WC run on HfTiO4 [P21/m], (010) surface, 5.5 Å film finished: ionization potential = 7.23 eV
rSCAN run on NbTaK2O6 [Fm-3m, #225] finished: theoretical widest gap near the Fermi level = 2.202 eV, theoretical gap between filled and empty levels = 2.202 eV [experiment: KTa0.5Nb0.5O3 (alloy): band gap = 3.6 eV]
LDA run on LaI3 [R-3] finished: volume = 43.8 Å³/atom
PBE run on rutile germanium dioxide (1 0 1) surface, 7.3 Å thin film finished: ionization potential = 7.34 eV